Simulation summary

Crystal, Space group, Case, Method, Remark, Result
YPb2TaO6, P4/mmm, on the lattice of ScPb2TaO6, WC, -, computed band gap 1.04 eV
ordered Mg0.5Hg0.5Se, R3m, "biaxially strained by +1.6% in the (0001) plane, cell otherwise fixed", PBE, -, "energy relative to the unstrained cell 4.647 meV/atom; mean in-plane stress, positive in tension 1.573 GPa"
NaAgCl2, Amm2, -, PBE, -, hole mass (harmonic mean over directions) 1.504 m_e
Ru2B3 (ruthenium boride), P6_3/mmc, "(10-10) biaxial strain, ε = -1%", r2SCAN, -, "density of states within about 0.2 eV of the Fermi level 0.187 states/eV per atom; energy relative to the unstrained cell 4.012 meV/atom; mean in-plane stress, positive in tension -6.976 GPa"
WNiSi4 (tungsten nickel silicide), R-3m, under 2.5 GPa pressure, PBE, -, volume 14.6 Å³/atom
NbMoSe3Te, P3m1, "(0001) biaxial strain, ε = -1%", r²SCAN+D3(BJ), -, strain normal to the (0001) plane 0.364 %
ordered GeS0.5Se0.5, Pmm2, -, PET-OMAD-S (machine-learned potential), -, volume 20.8 Å³/atom
WZrS4 (tungsten zirconium sulfide), P-6m2, -, PBE+D3(BJ), doubtful, density of states within about 0.2 eV of the Fermi level 0.193 states/eV per atom
Pb3HgMgTe5 (lead mercury magnesium telluride), R3m, +0.8% [0001] uniaxial strain, PET-OMat-S (machine-learned potential), -, volume 32.5 Å³/atom
Sn3Ge2Si, P3m1, -, PBE, -, density of states within about 0.2 eV of the Fermi level 0.144 states/eV per atom
Cu2PbGeS4, I-4, -2.4% biaxial strain in the (001) plane, r2SCAN, -, mean electron effective mass 0.46 m_e
intermetallic NbW, Cmmm, -, PBE, -, volume 16.9 Å³/atom